First-principles data

## TiMg2O4 (Imma), -2.4% biaxial strain in the (010) plane, other dimensions held
r2SCAN0 results
theoretical Eg: 6.22 eV